crystal  case  functional  remark  ground-state q_Bader(Zn) [e]  Bader charge of Zn with the core hole (hole charge included) [e]
bare wurtzite ZnO(10-10) surface  surface Zn atom (bonded to 3 O, and to Si of the adsorbate; 0.3 Å above the adsorbate-free surface's top heavy atom) beside the adsorbed product of the step SiCl3* → SiCl2* + Cl* (earlier: Si2Cl6 dissociates at its bond to SiCl3; SiCl3 = trichlorosilyl), adsorption density 0.75 nm⁻²  r2SCAN on r2SCAN+rVV10 geometries  the product may have lower forms  0.96  1.43